AlB2P2As [I-4m2]; SevenNet-0 (machine-learned potential); E_f -0.2 eV atom⁻¹
VMoN2 [P-3m1]; MACE-MPA-0 (machine-learned potential); E_f -0.7 eV atom⁻¹